Calculated properties

InAlCl6 (No. 5), 2D sheet, number of layers: 3 | OFR2 | calculated band gap: 4.06 eV
Ta4Mo(100) surface (No. 87), 18.2 Å thick film | PBEsol | density of states N(E) averaged over approximately EF ± 0.2 eV: 1.005 states/eV per atom
WSi5C5N (No. 1), two solute atoms near each other | PBEsol | density of states N(E) averaged over approximately EF ± 0.4 eV: 0.433 states/eV per atom
Sc4GeS3, (100)-oriented film, approximately 8 Å thick, with Y on the outermost Sc sites | PBEsol | nearest-neighbor distance averaged over all atoms: 2.606 Å | thickness between the outermost atoms: 6.216 Å | separation between a replacement atom and the closest atom in the rest of the thin film: 2.582 Å
WCr (P4/nmm), (001) surface, 18.0 Å film | LDA | electron work function: 4.57 eV
CoPSe(100) surface (No. 14), 16.6 Å thick film | PBEsol | electron affinity χ: 4.76 eV
Ni2ZnAl2 (No. 164) | LDA (remark: doubtful: it includes the strain energy of another functional's geometry) | E_form: -0.46 eV/atom
BaAgAlH6 (No. 216) | PBEsol | mean atomic volume: 12.5 Å³/atom